Relaxed structures from a DFT study of As on In's site near the interface of HfO2 on In-terminated InAs(001)

They can include metastable forms and reference structures, such as a clean host or a free molecule. Learned potentials proposed many of the starting structures, and made any amorphous part.

A periodic cell (As81H4Hf84In95O190, charge +1, net moment 1 μB), relaxed in HSE06:
454
Lattice="12.2171 12.2171 0 -12.2171 12.2171 0 -0.5656 0.4822 28.2393" pbc="T T T"
In -6.311 9.475 0.045
O 0.912 12.96 0.044
In 5.907 15.495 0.22
In -0.415 3.116 0.285
In -0.151 14.968 0.259
In -6.276 15.571 0.272
In -3.514 6.817 0.422
In -2.888 11.913 0.439
In -3.594 19.123 0.399
In 9.27 11.901 0.464
In 2.878 12.33 0.745
In 2.725 6.571 0.768
As -9.564 12.097 0.805
In 2.73 18.729 0.75
As -1.529 7.965 1.636
As -1.554 20.17 1.629
As -4.803 4.87 1.727
As 1.219 16.84 1.745
As 1.204 4.689 1.777
As -4.83 10.822 1.793
As 7.356 10.793 1.809
As 10.443 13.802 1.846
As -7.618 13.88 1.839
As -4.801 17.17 1.753
As -7.689 7.985 1.862
As 4.527 8.034 1.864
As -1.822 13.831 1.862
As 4.578 13.901 1.932
As 1.322 10.7 2.038
As 1.259 22.738 2.057
In 2.929 3.196 3.204
In -0.306 18.439 3.223
In -0.299 6.275 3.28
In -3.184 9.283 3.256
In 9.026 9.284 3.259
In 2.91 15.446 3.274
In -3.342 15.513 3.276
In 8.9 15.473 3.285
In -6.281 6.311 3.375
In 5.894 6.354 3.383
In -0.202 12.347 3.384
In 12.057 12.331 3.396
In -6.248 12.359 3.422
In 2.911 9.287 3.516
In 5.974 12.336 3.451
In -9.25 9.241 3.564
As 1.393 1.706 4.807
As -1.759 4.725 4.837
As 4.342 4.769 4.819
As 1.365 13.922 4.824
As -1.76 16.945 4.837
As 4.366 16.996 4.849
As 1.296 19.882 4.847
As 1.3 7.705 4.873
As -4.713 7.816 4.856
As 7.494 7.828 4.867
As -1.765 10.838 4.876
As 10.467 10.834 4.867
As -4.751 13.941 4.888
As 7.475 13.928 4.9
As -7.761 10.862 4.978
As 4.433 10.853 4.984
In -0.167 3.211 6.336
In -0.174 15.432 6.347
In -0.185 21.497 6.345
In 2.829 6.232 6.42
In -3.253 6.255 6.393
In -6.225 9.306 6.443
In -0.198 9.3 6.36
In 5.978 9.316 6.449
In -9.36 12.401 6.403
In -3.244 12.381 6.415
In 2.85 12.407 6.401
In 8.987 12.374 6.419
In -6.338 15.463 6.356
In 5.894 15.455 6.374
In 2.832 18.449 6.432
In -3.258 18.479 6.386
As -1.665 1.677 7.89
As -1.715 7.776 7.905
As 4.393 7.774 7.902
As 1.359 10.808 7.884
As -7.858 13.949 7.915
As -1.677 13.896 7.892
As 4.358 13.947 7.92
As -4.819 16.985 7.898
As 7.406 16.985 7.91
As -1.712 19.992 7.901
As 4.397 19.997 7.902
As 1.363 23.014 7.874
As 1.289 4.741 7.951
As -4.725 10.837 7.981
As 7.496 10.837 7.982
As 1.287 16.96 7.958
In -3.215 3.242 9.346
In -3.225 15.462 9.342
In -9.326 9.298 9.448
In 2.888 9.297 9.445
In -0.184 12.308 9.396
In -6.34 12.377 9.397
In 5.879 12.377 9.399
In -0.177 24.518 9.393
In 2.833 3.238 9.469
In -0.209 6.307 9.493
In 5.885 6.277 9.469
In -3.206 9.257 9.498
In 2.833 15.456 9.472
In -0.21 18.527 9.496
In 5.885 18.497 9.472
In -3.203 21.472 9.496
As -4.76 13.933 10.809
As 7.46 13.932 10.81
As -10.932 13.875 10.913
As 1.281 13.879 10.917
As -1.8 4.796 10.961
As 4.307 4.822 11.01
As -4.796 7.769 11.034
As 1.338 7.833 11.034
As -1.568 10.705 10.983
As -7.787 10.807 10.961
As 4.429 10.805 10.961
As -1.805 17.012 10.959
As 4.306 17.043 11.012
As -4.794 19.982 11.032
As 1.339 20.052 11.035
As -1.562 22.916 10.982
In -3.261 12.273 12.186
In 8.961 12.268 12.182
In -6.227 15.514 12.32
In 5.989 15.515 12.316
In -0.28 3.199 12.377
In -9.385 12.339 12.379
In 2.83 12.339 12.378
In -0.285 15.419 12.379
In -3.285 6.276 12.609
In 2.796 6.34 12.636
In -6.263 9.332 12.591
In 5.954 9.327 12.589
In -3.286 18.489 12.612
In 2.795 18.558 12.64
In -0.019 9.342 12.753
In -0.014 21.559 12.76
As -7.722 13.883 13.667
As -1.986 13.914 13.734
As 4.49 13.887 13.666
As 10.237 13.911 13.727
As -4.515 10.813 13.919
As 7.706 10.807 13.915
As 1.246 4.606 14.01
As 1.245 16.821 14.012
As -4.875 16.901 14.128
As 7.341 16.906 14.122
As -1.642 7.671 14.172
As 4.297 7.949 14.18
As -7.919 7.953 14.181
As -10.703 11.04 14.232
As 1.504 11.042 14.23
As -1.638 19.879 14.173
In -6.23 12.356 15.134
In 5.99 12.358 15.119
In -9.131 15.386 15.218
In 3.084 15.386 15.226
In -0.389 0.423 15.296
In -0.395 12.643 15.302
In -0.688 5.557 15.508
In -3.684 14.949 15.498
In 8.537 14.955 15.482
In -0.688 17.763 15.514
In -6.628 18.299 15.49
In 5.591 18.302 15.487
In -2.829 9.488 15.661
In -2.825 21.699 15.656
In 3.228 9.724 15.943
In -8.979 9.719 15.954
O -1.159 10.811 16.044
O -1.145 23.013 16.021
O -2.121 4.145 16.106
O 3.922 4.892 16.067
O -2.122 16.352 16.117
O 3.918 17.119 16.063
O -7.078 10.825 16.245
O 5.137 10.824 16.22
O 6.675 13.912 16.432
O -5.546 13.907 16.451
O -9.516 13.945 16.591
O 2.699 13.95 16.602
O -0.16 1.973 16.789
O -0.16 14.188 16.797
H -3.985 9.32 16.922
H 8.244 9.306 16.925
O -2.819 13.941 17.196
O 9.403 13.951 17.174
O 1.567 9.281 17.311
O 1.58 21.489 17.308
O 5.624 6.326 17.64
O -1.307 8.358 17.594
O 5.62 18.557 17.636
O -1.298 20.566 17.59
O -0.435 5.385 17.682
O -3.784 6.55 17.658
Hf -0.281 10.116 17.736
O -0.428 17.589 17.688
O -3.778 18.757 17.652
Hf -0.271 22.327 17.722
Hf -1.51 3.236 17.812
O -8.091 9.058 17.825
O 4.122 9.064 17.804
Hf -1.507 15.446 17.824
Hf -10.768 13.912 18.018
Hf 1.448 13.913 18.033
Hf 3.872 5.287 18.075
Hf 3.865 17.523 18.069
Hf -6.551 10.37 18.201
Hf 5.672 10.374 18.173
O -11.419 11.944 18.289
O 0.785 11.951 18.317
Hf -6.382 14.034 18.283
Hf 5.838 14.04 18.264
O -7.53 15.575 18.327
O 4.702 15.594 18.318
Hf -1.98 6.731 18.501
O -4.693 11.409 18.54
O 7.53 11.402 18.495
O -7.312 12.293 18.522
O 4.906 12.297 18.494
Hf -1.975 18.94 18.497
O 2.278 3.925 18.557
O -2.112 10.904 18.622
O 10.116 10.904 18.581
O 2.282 16.152 18.554
O 2.297 6.546 18.688
O 2.297 18.771 18.703
Hf -3.148 12.725 18.804
Hf 9.074 12.721 18.773
Hf -5.139 6.827 18.986
O -5.3 8.899 18.979
O 6.909 8.892 18.975
Hf -5.13 19.034 18.985
O -2.479 4.593 19.136
Hf 2.575 8.69 19.078
O -2.475 16.806 19.14
Hf 2.569 20.908 19.091
O 0.104 3.103 19.189
O 0.107 15.31 19.205
O -4.67 14.249 19.277
O 7.553 14.254 19.251
Hf 0.771 5.176 19.426
Hf 0.77 17.381 19.441
O -2.191 14.342 19.647
O 10.026 14.345 19.632
O 0.456 9.62 19.676
Hf -3.59 9.98 19.732
Hf 8.638 9.968 19.694
O -9.624 13.516 19.675
O 2.609 13.54 19.68
O 0.471 21.84 19.664
O -9.313 10.601 19.778
O 2.895 10.6 19.762
O -3.207 7.789 19.869
O -3.204 20 19.856
O -0.468 6.862 19.974
O 4.353 17.365 20.046
O -0.465 19.076 19.974
O -4.982 5.093 20.083
O 4.347 5.123 20.052
O -4.98 17.306 20.082
O -7.894 7.947 20.229
O 4.326 7.935 20.192
O 5.338 10.469 20.237
Hf -8.763 15.443 20.244
Hf 3.492 15.453 20.218
O -6.878 10.462 20.273
Hf -3.753 15.729 20.314
Hf 8.465 15.723 20.305
Hf -10.999 11.516 20.387
Hf 1.21 11.497 20.407
O -7.184 14.121 20.449
O 5.06 14.116 20.422
Hf -7.987 12.135 20.482
Hf 4.232 12.139 20.457
O -0.488 12.53 20.61
O 11.729 12.541 20.561
O 9.001 11.848 20.691
O -3.224 11.855 20.751
O 2.131 4.923 20.982
O 2.138 17.12 20.991
Hf -0.678 2.385 21.089
O 1.825 7.865 21.104
Hf -0.698 14.6 21.115
O 1.821 20.083 21.111
O -2.017 9.54 21.248
O -2.003 21.759 21.207
Hf -0.068 8.424 21.262
Hf -0.076 20.643 21.251
O -0.3 4.545 21.393
Hf 3.453 6.525 21.409
O -0.297 16.76 21.397
Hf 3.44 18.741 21.421
O -5.358 7.328 21.477
Hf 5.609 8.922 21.5
O -5.345 19.541 21.468
Hf -6.63 8.924 21.551
O -4.571 9.777 21.736
O 7.669 9.781 21.687
O 1.232 2.543 21.816
O -9.594 12.204 21.834
O 2.635 12.182 21.821
O 5.787 12.349 21.919
O -6.425 12.357 21.928
O 1.191 14.74 21.865
O -2.502 3.242 21.975
Hf -3.357 7.967 22.009
Hf 10.552 11.524 22.047
O -5.26 15.517 22.028
O -2.511 15.481 21.98
O 6.963 15.519 22.022
Hf -3.353 20.195 22.004
O -3.358 5.867 22.052
Hf -1.662 11.517 22.098
O -3.35 18.096 22.05
O 0.382 22.678 22.149
O 0.382 10.444 22.172
Hf -5.339 5.321 22.289
O -8.501 15.134 22.305
O 3.721 15.121 22.262
Hf -5.32 17.538 22.316
O -7.224 17.848 22.502
O 4.979 17.844 22.513
O -1.372 7.45 22.644
Hf -6.715 14.197 22.603
Hf 5.503 14.183 22.593
O -1.372 19.681 22.643
O -1.031 1.177 22.693
O -1.104 13.399 22.711
Hf -1.674 5.102 22.799
O -8.001 8.067 22.837
O 4.224 8.065 22.787
Hf -1.674 17.319 22.806
Hf 1.399 4.492 22.87
Hf 1.403 16.687 22.881
O 5.591 10.1 23.246
Hf -5.097 11.416 23.195
Hf 7.145 11.415 23.178
Hf -9.913 13.702 23.238
Hf 2.32 13.678 23.223
O 2.722 5.898 23.305
O -6.672 10.132 23.307
O 9.014 12.29 23.332
O 2.71 18.115 23.311
O -3.209 12.232 23.467
O 0.062 5.644 23.833
O 0.063 17.845 23.834
Hf 9.809 14.16 23.938
O -3.609 8.053 23.979
Hf -2.41 14.164 24.021
O -3.615 20.303 23.975
O -1.419 22.837 23.991
O -1.145 3.513 24.122
O -1.374 10.631 24.06
O -8.164 13.253 24.126
O -5.546 13.296 24.106
O 4.088 13.284 24.095
O 6.705 13.294 24.089
O -1.164 15.735 24.138
O 1.795 3.197 24.326
O -5.375 5.387 24.327
O 1.003 12.646 24.341
O 1.883 15.389 24.321
O -5.371 17.584 24.335
Hf 0.671 22.805 24.338
Hf 4.538 6.168 24.408
Hf 0.722 10.598 24.382
O -11.218 12.64 24.363
Hf 4.513 18.403 24.419
Hf -7.984 9.281 24.636
Hf 4.258 9.26 24.565
O -2.396 5.728 24.674
O 0.383 8.587 24.706
O -9.519 10.592 24.738
O 2.744 10.593 24.713
O -2.408 17.963 24.675
O 0.366 20.804 24.685
Hf -1.612 7.818 24.792
Hf -1.641 20.047 24.792
O -3.873 15.238 24.911
O 8.392 15.25 24.896
O -4.506 10.529 25.014
O 7.795 10.563 24.971
O 5.76 7.835 25.071
O -6.472 7.864 25.124
O 3.189 7.648 25.271
O 3.172 19.879 25.273
O -8.066 16.751 25.365
O 4.117 16.799 25.408
O -1.586 13.163 25.541
O 10.62 13.179 25.492
Hf -2.624 11.203 25.65
Hf -0.642 4.783 25.694
Hf -4.693 8.551 25.72
Hf 7.481 8.609 25.719
Hf 9.67 11.218 25.685
Hf -0.658 17.031 25.718
Hf -4.016 4.891 25.832
Hf -3.98 17.098 25.88
O -2.506 9.127 26.025
Hf -8.426 12.308 26.026
Hf 3.912 12.261 25.997
Hf -5.263 14.038 25.979
Hf 7.01 14.04 25.954
Hf 1.341 7.353 26.098
O 5.042 10.442 26.06
Hf 1.325 19.588 26.09
O -2.487 21.356 26.058
O 1.339 5.303 26.19
O -0.687 6.797 26.231
Hf -11.87 13.258 26.245
O 1.354 17.562 26.189
O -0.702 19.041 26.24
O 0.03 23.316 26.238
Hf 2.595 3.707 26.281
O -7.383 10.435 26.288
O 0.246 11.123 26.331
Hf 0.35 13.23 26.291
O -9.816 13.804 26.335
Hf 2.54 15.908 26.281
O 2.43 13.675 26.473
O -4.107 6.742 26.624
O 0.251 15.348 26.577
O -4.135 18.989 26.613
O 0.105 3.072 26.735
O -4.006 12.734 26.657
O 8.238 12.727 26.666
O -6.965 13.378 26.727
O 5.293 13.466 26.688
O -2.224 4.451 26.999
O -5.345 15.862 26.973
O 6.889 15.868 26.95
O -2.209 16.569 26.96
H 2.849 6.695 27.423
H 2.879 18.936 27.408
O 0.988 8.451 27.729
O -5.193 8.858 27.685
O 6.934 8.926 27.662
O -2.131 11.171 27.661
O 10.062 11.183 27.717
O 0.988 20.665 27.736
O 3.512 11.506 27.862
O -9.229 11.655 27.877
O -8.774 16.34 27.966
O 3.401 16.284 27.974
In -0.472 22.177 28.109
In -0.384 10.045 28.176
In 5.186 10.124 28.217
O -11.602 13.075 28.226

A periodic cell (As81H4Hf84In95O190), relaxed in HSE06:
454
Lattice="12.2171 12.2171 0 -12.2171 12.2171 0 -0.5656 0.4822 28.2393" pbc="T T T"
In 5.865 9.732 0.008
In -6.355 9.549 0.052
O 0.917 12.971 0.054
In -0.416 2.834 0.233
In -6.324 15.439 0.239
In 5.916 15.487 0.244
In 9.862 12.18 0.308
In -0.147 14.987 0.256
In -3.545 6.853 0.437
In -3.579 19.106 0.409
In -2.87 11.913 0.456
As -9.324 12.48 0.641
In 2.896 12.346 0.747
In 2.754 6.579 0.806
In 2.746 18.741 0.771
As -1.526 7.955 1.644
As 7.597 11.03 1.607
As -1.532 20.205 1.625
As 1.209 4.64 1.7
As -4.85 17.11 1.724
As -4.854 4.927 1.75
As -4.807 10.812 1.811
As 1.221 16.856 1.755
As -7.717 8.055 1.874
As 4.568 8.074 1.858
As -1.807 13.839 1.868
As -10.761 10.937 1.958
As -7.673 13.767 1.988
As 4.595 13.903 1.954
As 1.348 10.713 2.052
As 10.36 14.006 2.108
In 2.879 3.241 3.235
In -0.268 6.221 3.234
In 9.006 9.4 3.158
In -0.314 18.472 3.219
In -3.162 9.275 3.273
In -3.343 15.52 3.267
In 2.918 15.459 3.274
In -0.161 0.246 3.443
In -6.324 6.376 3.386
In 5.906 6.371 3.365
In 6.081 12.296 3.36
In -0.185 12.355 3.387
In 8.772 15.606 3.434
In 2.944 9.287 3.522
In -9.308 9.384 3.488
In -6.199 12.287 3.508
As 4.367 4.777 4.817
As 1.307 7.695 4.846
As 7.528 7.876 4.805
As 10.486 10.864 4.839
As 1.375 13.935 4.827
As -1.759 16.958 4.826
As 1.292 19.965 4.796
As 1.406 1.766 4.895
As -1.757 4.792 4.89
As -4.72 7.84 4.877
As -1.748 10.845 4.883
As 4.481 10.882 4.942
As -4.732 13.95 4.904
As 7.406 13.941 4.948
As 4.352 17.027 4.856
As -7.777 10.854 5.031
In -0.176 9.294 6.348
In -0.172 15.448 6.34
In -3.253 18.521 6.349
In -0.196 21.532 6.333
In -0.184 3.255 6.384
In 2.839 6.242 6.406
In -3.254 6.305 6.43
In 5.997 9.324 6.413
In -9.346 12.432 6.442
In -3.226 12.386 6.424
In 2.884 12.411 6.375
In 8.999 12.401 6.397
In -6.326 15.476 6.364
In 5.85 15.477 6.407
In 2.811 18.512 6.393
In -6.231 9.308 6.478
As -1.675 1.692 7.908
As -1.704 7.813 7.931
As 4.409 7.788 7.884
As 1.382 10.815 7.864
As -1.664 13.91 7.895
As -7.838 13.974 7.943
As 4.335 13.957 7.944
As -4.8 17.016 7.881
As 1.287 16.999 7.935
As 7.399 17.003 7.918
As -1.709 20.013 7.891
As 4.385 20.001 7.92
As 1.36 23.03 7.883
As 1.3 4.777 7.972
As -4.72 10.853 7.993
As 7.505 10.851 7.961
In -3.218 15.484 9.331
In -3.227 3.256 9.354
In 2.902 9.304 9.432
In -0.165 12.312 9.382
In -6.328 12.392 9.414
In 5.887 12.383 9.387
In -0.178 24.532 9.399
In 2.837 3.26 9.481
In -0.204 6.33 9.509
In 5.893 6.292 9.458
In -9.331 9.314 9.455
In -3.201 9.282 9.515
In 2.813 15.483 9.468
In -0.213 18.545 9.487
In 5.879 18.503 9.484
In -3.204 21.489 9.485
As 7.456 13.937 10.815
As -4.746 13.955 10.812
As -10.929 13.888 10.918
As 1.278 13.891 10.915
As -1.8 4.808 10.965
As 4.319 4.841 11.014
As -4.796 7.78 11.038
As 1.351 7.853 11.039
As -1.553 10.725 10.988
As -7.784 10.818 10.968
As 4.436 10.814 10.957
As -1.8 17.025 10.956
As 4.299 17.049 11.02
As -4.79 19.995 11.027
As 1.338 20.06 11.039
As -1.563 22.924 10.983
In -3.25 12.291 12.186
In 8.957 12.271 12.183
In -6.22 15.528 12.323
In 5.983 15.517 12.319
In -0.282 3.208 12.379
In 2.834 12.349 12.37
In -9.382 12.351 12.383
In -0.288 15.426 12.379
In -3.287 6.283 12.612
In 2.802 6.35 12.638
In -6.261 9.34 12.595
In 5.958 9.336 12.587
In -3.286 18.498 12.607
In 2.793 18.566 12.644
In -0.013 9.354 12.757
In -0.016 21.566 12.76
As -7.716 13.893 13.669
As -1.982 13.925 13.743
As 4.491 13.887 13.671
As 10.237 13.912 13.725
As -4.507 10.824 13.914
As 7.714 10.805 13.921
As 1.248 4.613 14.01
As 1.248 16.822 14.013
As -4.866 16.908 14.132
As 7.34 16.908 14.123
As -1.639 7.676 14.172
As -7.915 7.956 14.184
As 4.302 7.957 14.18
As -10.701 11.044 14.232
As 1.509 11.054 14.229
As -1.633 19.877 14.172
In -6.226 12.361 15.133
In 5.993 12.354 15.119
In -9.133 15.387 15.221
In 3.084 15.386 15.23
In -0.391 0.42 15.293
In -0.393 12.646 15.306
In -0.691 5.557 15.507
In -3.685 14.948 15.507
In 8.533 14.95 15.48
In -0.688 17.757 15.515
In -6.624 18.303 15.485
In 5.592 18.303 15.492
In -2.829 9.492 15.659
In -2.814 21.685 15.669
In 3.225 9.726 15.942
In -8.977 9.721 15.953
O -1.158 10.813 16.044
O -1.141 23.009 16.021
O -2.122 4.139 16.101
O 3.923 4.898 16.057
O -2.124 16.35 16.124
O 3.918 17.12 16.064
O -7.071 10.825 16.238
O 5.137 10.822 16.219
O -5.534 13.909 16.45
O 6.672 13.911 16.431
O -9.524 13.939 16.584
O 2.703 13.947 16.605
O -0.162 1.966 16.786
O -0.154 14.191 16.798
H -3.992 9.321 16.914
H 8.236 9.303 16.923
O -2.809 13.934 17.199
O 9.401 13.941 17.17
O 1.561 9.278 17.306
O 1.582 21.483 17.305
O 5.623 6.329 17.631
O -1.311 8.355 17.594
O 5.621 18.555 17.639
O -3.776 18.742 17.644
O -1.299 20.562 17.579
O -0.439 5.383 17.678
O -3.788 6.55 17.661
Hf -0.283 10.114 17.738
O -0.424 17.582 17.686
Hf -0.267 22.325 17.723
Hf -1.512 3.227 17.806
O -8.086 9.057 17.819
O 4.114 9.063 17.801
Hf -1.505 15.443 17.83
Hf -10.77 13.9 18.017
Hf 1.45 13.908 18.035
Hf 3.869 5.293 18.065
Hf 3.866 17.519 18.072
Hf -6.546 10.372 18.197
Hf 5.668 10.367 18.174
O -11.418 11.936 18.288
O 0.785 11.947 18.317
Hf -6.371 14.035 18.287
Hf 5.835 14.035 18.265
O -7.519 15.578 18.313
O 4.704 15.592 18.317
O 2.281 3.927 18.539
Hf -1.983 6.728 18.503
O -4.689 11.408 18.542
O 7.527 11.394 18.498
O -7.307 12.294 18.511
O 4.903 12.292 18.492
Hf -1.974 18.934 18.49
O -2.11 10.899 18.624
O 10.112 10.892 18.576
O 2.284 16.149 18.556
O 2.289 6.544 18.674
O 2.299 18.768 18.699
Hf -3.141 12.723 18.812
Hf 9.074 12.71 18.774
Hf -5.141 6.826 18.993
O -5.298 8.899 18.983
O 6.901 8.883 18.971
Hf -5.129 19.02 18.981
O -2.484 4.586 19.127
Hf 2.567 8.685 19.076
O -2.467 16.805 19.146
Hf 2.574 20.904 19.087
O 0.106 3.096 19.18
O 0.112 15.304 19.207
O 7.55 14.245 19.25
O -4.659 14.251 19.277
Hf 0.772 5.167 19.416
Hf 0.771 17.378 19.443
O 10.021 14.338 19.621
O 0.455 9.613 19.677
Hf -3.588 9.975 19.737
Hf 8.632 9.958 19.694
O -9.613 13.531 19.67
O 2.612 13.538 19.68
O -2.185 14.342 19.651
O 0.471 21.826 19.662
O -9.315 10.601 19.761
O 2.89 10.596 19.762
O -3.21 19.99 19.839
O -3.206 7.785 19.872
O 4.352 5.132 20.041
O -0.471 6.854 19.974
O 4.356 17.361 20.049
O -0.464 19.071 19.967
O -4.981 5.095 20.087
O -4.986 17.291 20.068
O -7.888 7.941 20.222
O 4.313 7.928 20.179
O 5.331 10.464 20.234
Hf -8.742 15.44 20.222
Hf 3.492 15.449 20.224
O -6.881 10.461 20.265
Hf -3.749 15.731 20.325
Hf 8.455 15.724 20.297
Hf -11.002 11.495 20.405
Hf 1.206 11.488 20.414
O -7.167 14.115 20.431
O 5.058 14.113 20.421
Hf -7.99 12.136 20.473
Hf 4.227 12.136 20.456
O -0.491 12.522 20.603
O 11.734 12.521 20.559
O 9.008 11.835 20.692
O -3.22 11.852 20.755
O 2.132 4.902 20.965
O 2.139 17.123 20.992
Hf -0.693 2.377 21.078
O 1.821 7.852 21.094
Hf -0.689 14.592 21.117
O 1.826 20.078 21.106
O -2.013 9.535 21.25
O -2.009 21.739 21.206
Hf -0.071 8.412 21.265
Hf -0.072 20.635 21.255
O -0.311 4.531 21.391
Hf 3.452 6.515 21.407
O -0.295 16.753 21.396
Hf 3.447 18.74 21.422
O -5.353 7.326 21.484
Hf -6.624 8.923 21.544
Hf 5.597 8.904 21.486
O -5.355 19.52 21.451
O -4.565 9.775 21.728
O 7.656 9.765 21.676
O 1.192 2.508 21.847
O -9.59 12.189 21.824
O 2.631 12.181 21.821
O 5.78 12.349 21.913
O -6.428 12.352 21.922
O 1.203 14.739 21.862
O -2.522 3.249 21.965
Hf -3.351 7.962 22.018
O -5.263 15.511 22.03
O -2.499 15.46 21.991
O 6.958 15.519 22.025
O -3.349 18.064 22.026
Hf -3.361 20.168 21.989
O -3.352 5.868 22.063
Hf -1.657 11.508 22.103
Hf 10.556 11.493 22.057
O 0.381 10.438 22.176
O 0.376 22.658 22.15
Hf -5.33 5.319 22.313
O -8.513 15.119 22.268
O 3.726 15.124 22.266
Hf -5.329 17.526 22.332
O -7.236 17.827 22.52
O 4.987 17.854 22.522
O -1.126 1.171 22.64
Hf -6.73 14.188 22.601
Hf 5.504 14.18 22.602
O -1.374 19.661 22.631
O -1.364 7.452 22.659
O -1.072 13.383 22.716
Hf 1.398 4.466 22.848
Hf -1.683 5.071 22.818
O -8.005 8.076 22.827
O 4.21 8.054 22.771
Hf -1.671 17.309 22.808
Hf 1.408 16.686 22.882
O 5.556 10.093 23.217
Hf -5.089 11.418 23.19
Hf 7.115 11.393 23.161
Hf 2.324 13.677 23.231
O 2.698 5.898 23.288
O -6.659 10.127 23.298
Hf -9.942 13.669 23.259
O 2.714 18.117 23.31
O 9.002 12.192 23.357
O -3.2 12.236 23.46
O 0.055 5.598 23.827
O 0.069 17.848 23.828
Hf 9.755 14.138 23.918
O -3.645 20.255 23.94
O -3.611 8.053 23.985
Hf -2.381 14.155 24.017
O -1.4 22.779 24.039
O -1.187 3.48 24.148
O -1.375 10.631 24.07
O -8.153 13.264 24.102
O -5.544 13.284 24.099
O 4.094 13.282 24.092
O 6.725 13.287 24.083
O -1.141 15.731 24.139
O 1.849 3.194 24.298
O -5.359 5.381 24.342
O -11.34 12.646 24.267
O 1.891 15.391 24.322
O -5.332 17.541 24.337
Hf 4.474 6.156 24.42
Hf 0.72 10.598 24.396
O 1.011 12.646 24.353
Hf 4.505 18.406 24.425
Hf 0.702 22.839 24.38
Hf -7.979 9.284 24.621
Hf 4.259 9.254 24.567
O -2.392 5.73 24.689
O 0.373 8.59 24.727
O -9.485 10.638 24.7
O 2.742 10.589 24.713
O -2.397 17.955 24.678
O 0.375 20.816 24.712
Hf -1.618 7.813 24.805
Hf -1.636 20.045 24.771
O -3.847 15.213 24.914
O 8.36 15.251 24.886
O -4.502 10.525 25.007
O 7.702 10.52 24.965
O 5.735 7.8 25.051
O -6.473 7.864 25.116
O 3.163 7.659 25.262
O 3.165 19.895 25.274
O 10.603 13.082 25.37
O -8.11 16.772 25.414
O 4.12 16.8 25.407
Hf 9.561 11.152 25.619
O -1.581 13.156 25.552
Hf -0.613 4.787 25.707
Hf -4.701 8.548 25.734
Hf 7.468 8.543 25.719
Hf -2.625 11.195 25.665
Hf -0.641 17.037 25.717
Hf -3.993 4.873 25.853
Hf -3.972 17.076 25.884
O -2.518 9.123 26.037
Hf 3.908 12.239 26.004
Hf -8.391 12.317 26.006
Hf -5.233 14.029 25.966
Hf 7.023 14.023 25.971
O -2.588 21.289 25.992
Hf 1.34 7.377 26.133
O 5.031 10.43 26.062
Hf 1.322 19.605 26.114
O 1.378 5.353 26.162
O -0.686 6.795 26.246
O 1.364 17.574 26.191
O -0.698 19.048 26.236
Hf 2.511 3.661 26.278
O -7.374 10.444 26.262
O 0.258 11.123 26.346
Hf 0.358 13.23 26.306
Hf -12.011 13.254 26.302
O -9.894 13.675 26.274
Hf 2.543 15.909 26.288
O 0.294 23.368 26.346
O 2.435 13.675 26.479
O -4.111 6.734 26.646
O 8.314 12.746 26.64
O 0.27 15.354 26.578
O -4.153 18.941 26.633
O 0.315 3.147 26.661
O -4.014 12.701 26.674
O 5.306 13.431 26.676
O -6.982 13.489 26.683
O -2.19 4.332 26.964
O -5.322 15.835 26.986
O 6.905 15.847 26.978
O -2.183 16.558 26.966
H 2.889 18.94 27.426
H 2.872 6.7 27.451
O -2.156 23.207 27.608
O -5.23 8.882 27.684
O 6.923 8.874 27.656
O -2.12 11.168 27.674
O 0.991 8.455 27.776
O 1.009 20.683 27.768
O 3.531 11.517 27.876
O -0.841 1.199 27.996
O -8.873 11.801 28.021
O -8.828 16.151 27.981
O 3.414 16.283 27.971
In -0.374 10.052 28.208
In -0.341 22.281 28.183
